Simulation summary

[r2SCAN+rVV10] Po4 Sr1 Te3 [#152]: volume = 37 Å³ per atom
[r²SCAN] B3 W4 [#12]: volume = 12 Å³ per atom